Simulation summary

According to ωB97M-V//ωB97X-D3(BJ), the gas-phase dissociation Pd(MeCp)(allyl)⁻ (rearranged) → Pd(allyl) + MeCp⁻ (remark: not checked against measurements) has an E_diss at 0 K of 1.88 eV.
At the ωB97M-V//ωB97X-D3(BJ) level, the gas-phase dissociation CoCp(C2Me2)(CO)⁺ → CoCp(C2Me2) + CO⁺ (C2Me2: 2-butyne) (remark: not checked against measurements; the double hybrid and the other functionals disagree; a ground state's spin is unsure) shows an E_diss at 0 K of 8.58 eV.
According to ωB97M-V//ωB97X-D3(BJ), the gas-phase dissociation RhCp(NCMe)⁺ (rearranged) → Rh(NCMe)⁺ (rearranged) + Cp (NCMe: acetonitrile) (remark: not checked against measurements) has an E_diss at 0 K of 3.52 eV.
According to ωB97M-V//ωB97X-D3(BJ), the gas-phase dissociation Mo(NMe2)⁺ → Mo + NMe2⁺ (rearranged) (remark: not checked against measurements) has an E_diss at 0 K of 1.80 eV.
According to ωB97M-V//ωB97X-D3(BJ), the gas-phase dissociation Hf(allyl)(NMe2)3⁺ → Hf(NMe2)3⁺ + allyl (remark: not checked against measurements) has an E_diss at 0 K of 1.61 eV.
According to ωB97M-V//ωB97X-D3(BJ), the gas-phase dissociation Sc(tBu)Cl2⁺ (rearranged) → ScCl2 + tBu⁺ (remark: not checked against measurements; unsure, as CCSD(T) disagrees) has an E_diss at 0 K of 1.54 eV.
At the ωB97M-V//ωB97X-D3(BJ) level, the gas-phase dissociation SiMe3(hfac)⁻ → SiMe3⁻ + hfac (hfac: hexafluoroacetylacetonato) (remark: not checked against measurements) shows an E_diss at 0 K of 5.37 eV.
According to ωB97M-V//ωB97X-D3(BJ), the gas-phase dissociation Zr(NMe2)3(O2CH)⁻ → Zr(NMe2)3⁻ + O2CH (remark: not checked against measurements; the ion is at best metastable) has an E_diss at 0 K of 5.54 eV.
At the ωB97M-V//ωB97X-D3(BJ) level, the gas-phase dissociation MoO2H(iPr-amd)⁻ → MoO2H + iPr-amd⁻ (iPr-amd: N,N'-diisopropylacetamidinato) (remark: not checked against measurements) shows an E_diss at 0 K of 3.80 eV.
According to ωB97M-V//ωB97X-D3(BJ), the gas-phase dissociation Cr(C6H6)(CO)3⁺ → Cr(CO)3 + C6H6⁺ (remark: not checked against measurements; the double hybrid and the other functionals disagree; far from the other functionals; a ground state's spin is unsure) has an E_diss at 0 K of 5.06 eV.
At the ωB97M-V//ωB97X-D3(BJ) level, the gas-phase dissociation SiCl2(SMe)⁺ → SiCl2 + SMe⁺ (rearranged) (remark: not checked against measurements) shows an E_diss at 0 K of 2.61 eV.
At the ωB97M-V//ωB97X-D3(BJ) level, the gas-phase dissociation Ga(NMe2)3⁺ → Ga(NMe2)2 + NMe2⁺ (rearranged) (remark: not checked against measurements) shows an E_diss at 0 K of 1.60 eV.